{"compound": "ScInSe3", "space_group": "Cmc2_1", "method": "HSE06+D3", "formation energy from the elements [eV atom⁻¹]": -1.25}
{"compound": "Hg4CdSe5", "space_group": "I-4m2", "method": "Boltzmann equation in r²SCAN+rVV10", "r2SCAN Boltzmann-equation mean phonon linewidth relative to frequency at 300 K [%]": 15.49}
{"compound": "Hf5O2N5(31-3) surface", "space_group": "C2/m", "method": "DFT-r2SCAN", "E_surf [J/m^2]": 1.82}
{"compound": "Ag2GaAlS4", "space_group": "I-4", "method": "DFT-r2SCAN", "r2SCAN high-frequency relative permittivity": 5.74}